Calculated properties

Q: What does hybrid DFT (HSE06) give for Hf adatom on freestanding monolayer 1T-PtSe2 (remark: the same atoms are lower as another defect; not checked against measurements)?
A: The binding energy of the free neutral atom to the sheet (positive if bound) is 6.29 eV.

Task: estimate the DFT (r2SCAN) result for an isolated Li atom dissolved in a-SiO2 (OH:Si = 1:6) (total charge +1, sample mean over the set of cells) (remark: the glass is a bond-switching model).
Answer: Bader charge of Li at the transition state of migration 0.93 e, total magnetization at the diffusion saddle point 0 Bohr magnetons, distance between Li and the closest neighboring atom in the activated state of migration 1.92 Å and deformation energy of the glass at the diffusion transition state 0.77 eV

Q: What does scalar-relativistic ωB97M-V give for an isolated neutral Be–Xe atom pair (zero of energy at infinitely separated atoms, lowest electronic state obtained) (remark: not checked against measurements)?
A: The interatomic potential at 0.9 Å is 86.05 eV, the interatomic potential at 1 Å is 60.54 eV, the interatomic potential at 1.1 Å is 42.91 eV, the interatomic potential at 1.2 Å is 30.41 eV, the interatomic potential at 1.3 Å is 21.53 eV and the interatomic potential at 1.4 Å is 15.29 eV.

Task: estimate the PBE0-D3(BJ)//ωB97X-D3(BJ) result for the reactant-side complex in the vapor-phase reaction between Si(CH3)3(OCH3) and Si(OH)(CH3)(OSiH3)2 (product Si(CH3)(OSiH3)2(OSi(CH3)3), byproduct CH3OH) (singlet; second reactant: a molecular model of a silanol beside a methyl; surface modeled: a low-k organosilicate) (remark: not checked against measurements).
Answer: 298 K enthalpy referenced to the isolated reactants -41.5 kJ/mol

Q: What does PBEsol + SOC + Landauer transport give for the bcc W(110)/W(110) interface with 7 × 10¹⁴ H atoms/cm² between the two sides (lower layer first, close-packed rows parallel) (remark: the same calculation in r2SCAN missed its lab check on sharp joins of pure metals; an idealized interface)?
A: The resistance-area product is 0.550 fΩ m², the mean probability of electron backscattering at the interface is 29.1 % and the Landauer conductance per unit cross-sectional area is 0.5292 ×10¹⁵ S/m².

Task: estimate the B2GP-PLYP-D3(BJ)//ωB97X-D3(BJ) result for the gas-phase dissociative ionization e⁻ + HfCpH3 → HfCpH2⁺ + H + 2 e⁻ (remark: not checked against measurements).
Answer: thermodynamic threshold energy at 0 K 9.62 eV

Q: What does hybrid DFT (HSE06) give for a substitutional nitrogen impurity (N_O) in low-density (5.53 g cm⁻³) amorphous InGaZnO4 (O site with d(O–Zn) = 1.98 Å and d(O–In) = 2.15, 2.40, 2.40 Å in the defect-free cell) (remark: a learned potential made the glass; not checked against measurements, and a related check on crystals missed; one site in one model)?
A: The E(+/-) - E_VBM is 2.21 eV.

Q: What does rev-vdW-DF2 give for Al(N(CH3)2)(CH3)2 adsorbate on Al3Ta(110) with Al termination (remark: some starts fell apart, so it may be short-lived)?
A: The nearest-neighbour distance from adsorbate Al to surface Al is 2.63 Å, the minimum bond length from adsorbed-species aluminum to surface tantalum is 2.92 Å, the minimum bond length from adsorbed-species carbon to surface aluminum is 2.24 Å, the minimum bond length from adsorbed-species nitrogen to surface aluminum is 1.99 Å, the longest aluminum-carbon bond length in the adsorbate is 2.18 Å and the d(Al–N) in the adsorbate is 2.00 Å.

Q: What does HSE06 ΔSCF on r²SCAN geometries give for a Ga atom (neighbours O at 1.81, 1.85, 1.89 and 1.90 Å; nearest metal Zn at 3.04 Å; 3.02 Å from the defect) at interstitial H (charge +1; as a hydroxyl; nearest metals Zn at 2.3 Å, Ga at 2.5 Å, In at 2.7 Å, Zn at 2.8 Å and Ga at 3.0 Å) in In-Ga-Zn oxide (amorphous, 1:2:1 metal atomic ratio) (remark: not checked against measurements; a learned potential made the glass; includes a lasting rearrangement of the glass; without the cell's charged background, about 0.2 eV higher per unit of positive charge)?
A: The Ga 2p core-level binding energy shift relative to the Ga average in the defect-free film is -0.25 eV.

Q: What does HSE06 (partly with r²SCAN force constants) + T-matrix and Boltzmann transport give for an interstitial Cl atom (Cl(i)) in aluminum nitride (q = +1, defect density 1×10²⁰ cm⁻³, without phonon-carrier scattering, orientational average) (remark: the same calculation in r2SCAN missed its lab check on dopants that give free carriers; the defect's scattering is probably a little low)?
A: The lattice contribution to thermal conductivity at 300 K including boundary scattering with Lb = 20 nm is 26.2 W/(m K), the lattice contribution to thermal conductivity at 300 K including boundary scattering with Lb = 100 nm is 50.1 W/(m K) and the lattice contribution to thermal conductivity at 300 K including boundary scattering with Lb = 1000 nm is 79.1 W/(m K).

Task: estimate the r²SCAN-D4//ωB97X-D3(BJ) result for the formation of the LuBr⁺/Br⁻ ion pair in electron collisions with free LuBr2 molecules (remark: not checked against measurements).
Answer: thermodynamic threshold energy at 0 K 7.69 eV

Q: What does PBEsol ΔSCF on r²SCAN+rVV10 geometries give for a Ge atom (bonded to 3 H, and to 3 Cu of the surface; one of 2 alike) of intact adsorbed Ge2H6 on clean Cu(111) (adsorbate coverage of 1.14 per nm²) (remark: its lab check passed, but had no case like this; partly dissociated, with a bond stretched by over 18%; a 3p hole stands in for the 3d one; at best metastable, as a reacted form is lower)?
A: The Ge 3d5/2 binding energy (referenced to the Fermi level, calibrated to one measured line) is 29.47 eV.